Simulation summary

[r2SCAN+SOC] Mo2V [I4/mmm]: D(E) averaged from about 0.2 eV below to about 0.2 eV above EF = 0.484 states/eV per atom
[MS1] AuYSi [P-6m2], neutral Au vacancy, 36-atom cell, from the pure elements (remark: doubtful: it includes the strain energy of another functional's geometry): E_form = 2.38 eV